Simulation summary

Compound; Symmetry; System; Method; Remark; Result
tetragonal Be₂SiO₄; I4̄2d, no. 122; temperature: 300; r2SCAN meta-GGA; -; "κL along the highest-κ direction at 300 K (r2SCAN, BTE) 85.60 W/m·K; average lattice thermal conductivity κL at 300 K without isotope scattering (Boltzmann transport equation, r2SCAN) 86.25 W/m·K; τ_4ph⁻¹/τ_tot⁻¹ for heat-carrying modes (r2SCAN-BTE, T = 300 K) 2.0 %; phonon mean-free-path at a normalised accumulated thermal conductivity of 0.5 at 300 K (Peierls–Boltzmann equation, r²SCAN) 124.7 nm; lattice thermal conductivity along the a axis at 300 K from the Boltzmann transport equation with r2SCAN 85.60 W/m·K; component of the lattice thermal conductivity tensor along b at 300 K (DFT-r2SCAN, BTE) 85.60 W/m·K"
Tb3Au5Zn6; Immm; (123) surface; r2SCAN meta-GGA; -; work function 3.86 eV
orthorhombic AgPtRhO₄; Imma, no. 74; -; HSE06 hybrid DFT; -; "highest Γ-point phonon frequency without LO–TO splitting (HSE06) 650 cm-1; integrated molar absorption coefficient of the strongest IR line at the HSE06 level 1242 km/mol per formula unit; total IR intensity per unit volume (HSE06) 39.35 km/mol per Å³; fraction of the total IR intensity in the strongest line (HSE06) 36 %; HSE06 frequency of the most intense IR mode 552 cm-1"
IrGaSi; Aea2; temperature: 300; r2SCAN meta-GGA; -; "κL along the highest-κ direction at 300 K (r2SCAN, BTE) 8.02 W/m·K; average lattice thermal conductivity κL at 300 K without isotope scattering (Boltzmann transport equation, r2SCAN) 7.96 W/m·K; τ_4ph⁻¹/τ_tot⁻¹ for heat-carrying modes (r2SCAN-BTE, T = 300 K) 2.0 %; phonon mean-free-path at a normalised accumulated thermal conductivity of 0.5 at 300 K (Peierls–Boltzmann equation, r²SCAN) 77.6 nm; lattice thermal conductivity along the a axis at 300 K from the Boltzmann transport equation with r2SCAN 7.95 W/m·K; component of the lattice thermal conductivity tensor along b at 300 K (DFT-r2SCAN, BTE) 8.02 W/m·K"
monoclinic Cu₂ZnSiSe₃S; Cm, no. 8; (001) surface plane; r2SCAN meta-GGA; may be polar; specific surface energy 1.04 J m-2
tetragonal Zn₂Ge₅N₈; P4̄2m, no. 111; -; r2SCAN meta-GGA; -; "shear modulus μ 102 GPa; E-modulus 257 GPa"
cubic ordered AlSb₀.₇₅As₀.₂₅; P4̄3m, no. 215; -; HSE06 hybrid DFT; -; calculated electronic band gap 1.42 eV
monoclinic CsScHf₃O₈; Cm, no. 8; (201̄) surface plane; r2SCAN meta-GGA; -; specific surface energy 0.78 J m-2